Computed values

Compound; Space group; Case; Method; Remark; Result
VFeSb; P63/mmc; +3% uniaxial strain along [1-100]; HISS; doubtful; "spin polarisation of the electronic states near the Fermi level 13.75 %; highest spin magnetic moment among all atomic sites 2.520 μ_B"
InCrO2; R-3m; +1.5% biaxial strain in the (11-20) plane; LDA; doubtful; spin polarisation of the electronic states near the Fermi level 71.14 %
AlCo2Mn; Fm-3m; -; HISS; -; "spin polarisation of the electronic states near the Fermi level -1.20 %; highest spin magnetic moment among all atomic sites 4.144 μ_B"
TaRuNi4; F-43m; -; PBEsol; -; "spin polarisation of the electronic states near the Fermi level -0.02 %; shear modulus (VRH average) 129.4 GPa; E_VRH 334.2 GPa; single-crystal elastic constant C11 431.3 GPa; single-crystal elastic constant C12 185.6 GPa; single-crystal elastic constant C44 133.9 GPa"
Ti3Mn2Fe; P4/mmm; -1.5% biaxial strain in the (001) plane; PBEsol; doubtful; spin polarisation of the electronic states near the Fermi level -23.11 %
Fe5V3; R32; lattice parameters set to Mn3Fe5 values; r²SCAN; doubtful: two programs disagree under PBEsol; "spin polarisation of the electronic states near the Fermi level -15.05 %; highest spin magnetic moment among all atomic sites 2.619 μ_B"
CaF6Fe; R-3; -; r²SCAN; -; "spin polarisation of the electronic states near the Fermi level 100 %; highest spin magnetic moment among all atomic sites 3.390 μ_B"
CoMn2Sn; F-43m; -1% biaxial strain parallel to (111); r²SCAN; doubtful: the run may have ended in a false, metastable or unconverged electronic or spin state; "spin polarisation of the electronic states near the Fermi level 12.29 %; highest spin magnetic moment among all atomic sites 3.905 μ_B"
Mg3RhSc4; P4/mmm; -; HSE06; doubtful; spin polarisation of the electronic states near the Fermi level 17.10 %